crystal  space group  system  method  remark  result
hydroxyl-covered monoclinic HfO2(-111) with OH densities of 2.3 nm⁻² (terminal) and 2.3 nm⁻² (bridging)  -  surface Hf atom (bonded to 6 O, and to C of the adsorbate; 1.5 Å below the adsorbate-free surface's top heavy atom; one of 2 alike) beside intact adsorbed MgCp2, areal coverage of 0.76 per square nanometer  r2SCAN ΔSCF on r2SCAN+rVV10 geometries  its lab check passed, but had no case like this; partly dissociated, with a bond stretched by over 18%; its calibration, in a metal, may not carry over; less sure for a transition metal in a compound  hafnium 4f7/2 ionisation energy referred to the adsorbate-free surface's vacuum level after calibration against a single measured line 21.33 eV
amorphous In-Ga oxide (In:Ga = 1:1)  -  In atom (bonded to 5 O; to 6 O without the defect; 2.72 Å from the defect) at an O vacancy (charge 0; the missing O was bonded to 2 In and 1 Ga; nearest metals Ga at 1.5 Å, In at 1.7 Å, In at 2.7 Å, Ga at 3.1 Å and Ga at 3.2 Å)  LAK on r2SCAN geometries  such values missed their lab check, which had only other elements; a learned potential made the glass  ¹¹⁵In NMR quadrupolar coupling parameter C_Q 332 MHz
melt-quenched amorphous InGaZnO4 (quench rate 3 K/ps)  -  O atom (bonded to 2 Ga and 1 Zn at 1.84 to 1.97 Å), defect-free quenched configuration #4  LAK on r2SCAN geometries  such values missed their lab check; a learned potential made the glass  ¹⁷O quadrupolar coupling constant C_Q 5.23 MHz
initially bare anatase TiO2(101), after adsorbing 0.9 HCl per nm²  -  1.16 nm² cell  RPBE//r2SCAN+rVV10  -  shift of the vacuum level from the unmodified surface, relative to the potential deep in the slab 0.29 eV
reaction Ru(cyclo[C(CH2CH3)CCHCHCH])(dmpd)* → Ru(dmpd)* + cyclo[C(CH2CH3)CCHCHCH]* on Ru(10-15)  -  dmpd: 2,4-dimethylpentadienyl  rev-vdW-DF2  -  d(Ru–C) at the transition state for the bond being cleaved 2.40 Å; imaginary frequency of the transition state (magnitude, rigid slab) 73 cm⁻¹; total net Bader charge of the adsorbed species in the TS geometry -0.67 e; E_ZPE(TS) − E_ZPE(IS) 0.05 eV
Cl on O's site in amorphous In-Ga-Zn oxide (In:Ga:Zn = 3:1:1)  -  at an O site originally bonded to Ga at 1.83 Å, In at 2.07 Å, In at 2.20 Å  DD-PBE0  a learned potential made the glass; not checked against measurements; one site in one model  reaction energy E_r for occupying the vacant O site from ½Cl2 (charge state going from 0 to +1, electron chemical potential at the CBM, negative if downhill) -0.87 eV; reaction energy E_r for occupying the vacant O site from ½Cl2 (charge state going from +2 to +1, electron chemical potential at the CBM, negative if downhill) -1.70 eV
bare (110)-oriented tantalum surface  -  C atom (in C8H10O2Ru; bonded to 3 H and C; one of 2 alike) of the adsorbed product of the step Ru(dmbd)(CO)3 → Ru(dmbd)(CO)2* + CO* (dmbd = 2,3-dimethylbutadiene), areal coverage of 0.81 per square nanometer  r2SCAN ΔSCF on r2SCAN+rVV10 geometries  not checked against measurements; the product may have lower forms  initial-state part of the C 1s shift (relative to C bonded to 3 H and C in gaseous Ru(dmbd)(CO)3, after adding the adsorbate-free surface's work function) 0.65 eV
beta-Si3N4  P63/m  P on Si's site next to interstitial H, charge -2, C1 symmetry, local vibrational mode: the highest of 2, mainly a stretch of N-H  DFT-r2SCAN  -  KE(defect H)/KE(mode) 0.93; squared amplitude of the normalised mass-weighted eigenvector on one N atom at a distance of 1.02 Å from the defect H 0.07; angle of the mode eigenvector to the crystallographic c axis at the defect's hydrogen atom 77 deg
MeCN adsorbed on bare Cu(111)  -  not dissociated, surface concentration 1.14E14 cm-2  vdW-DF2  the same calculation in r2SCAN+rVV10 missed its lab check  binding energy to the surface (negative if bound) -0.29 eV
aqueous half-reaction [Au(OH)3(H2O)] + 2 H⁺ + 2 e⁻ ⇌ [Au(OH)(H2O)] + 2 H2O  -  -  PBE0-D3(BJ)/SMD//B3LYP-D4 with 12 explicit outer waters  the method's mean absolute error on like measurements is 0.19 V  standard redox potential (vs. SHE) 1.22 V
transition state for the abstraction channel leading to SiHCl2 + SiCl4 in the gas-phase reaction of SiHCl3 with SiCl3  -  along the doublet reaction coordinate  ωB97X-D3(BJ)  -  d(Si–Cl) of the breaking bond 2.35 Å; breaking-bond Si-Cl MBO 0.66; Si-Cl distance (forming bond) 2.30 Å; Mayer bond index for the forming Si-Cl bond 0.74
amorphous Zn2SiO4 network  -  reaction Si-O + H2O → Si-OH + H-O of one molecule with one Si-O bond, attack at Si with 4 O nearest neighbors, breaking a typical 1.62 Å bond to O, which has 1 Si and 2 Zn neighbors and bond angles of 120° and 141° with that bond  PBE0-D3(BJ) on r2SCAN+rVV10 geometries  a learned potential made the glass; the highest of 2 saddles; the attacked bond doesn't fully break  computed E_g (Γ point, TS) 4.97 eV
amorphous In-Zn-O with In:Zn = 1:3  -  O atom (bonded to 2 In and 2 Zn; 2.90 Å from the defect) at an O vacancy (charge +2; the missing O was bonded to 2 In and 2 Zn; nearest metals In at 1.6 Å, Zn at 2.8 Å, In at 2.8 Å, Zn at 3.2 Å and Zn at 3.2 Å)  HSE06 on r2SCAN geometries  such values missed their lab check; a learned potential made the glass; includes a lasting rearrangement of the glass  ¹⁷O quadrupolar coupling constant C_Q 3.47 MHz
wurtzite-phase AlN (0001) layer between two grounded O-terminated RuO2 (101) contacts  -  8 cation planes thick, rutile RuO2 strained to fit the film, single domain, planes counted from the interface that the polarization points away from  r2SCAN+rVV10  not checked against measurements; an electrode reconstructed; an interface reacted  local density of states at the Fermi energy in cation plane 7 0.0017 per eV per cation; local density of states at the Fermi energy in cation plane 8 0.014 per eV per cation
gaseous GeH2(thf)⁻  -  doublet, in loosely held pieces, anion of: dihydrido(tetrahydrofuran)germanium  ωB97X-D3(BJ)  -  shortest d(Ge–H) 1.620 Å; r(Ge-O) 5.173 Å
bare Si0.5Ge0.5(100), with buckled dimers (p(2×2))  -  reaction SiCl4 → SiCl3* + Cl*, 1.22 nm² cell, gas at 10 Pa  transition-state theory on r2SCAN+rVV10  this method missed its lab check on sticking probabilities; a lower path may exist; one random arrangement of the alloy; the saddle covers only part of the step; with estimated vibrations  Arrhenius parameter E_a for the rate constant from the adsorbed state at 250 °C 0.48 eV; log10 of the frequency factor for reaction of the adsorbed molecule in s⁻¹ at 250 °C 12.7; log10 of the first-order rate constant for reaction of the adsorbed species, in s⁻¹, at 250 °C 8.2; log k_b (base 10, backward reaction, s⁻¹) at 250 °C -6.1; log10 of the reaction probability per surface collision at 250 °C -4.2